## CH2CHCH adsorbed on Si-terminated MnP-type RhSi(011) (axes b < a < c) precovered with 10.1 Si per nm², 1.58 nm² cell
rev-vdW-DF2 results
remark: the search may have missed a lower arrangement of the layer
net Bader charge on the adsorbate: -2.47 e
work function change on adsorption: -0.19 eV
highest harmonic wavenumber of the adsorbate: 2967 cm-1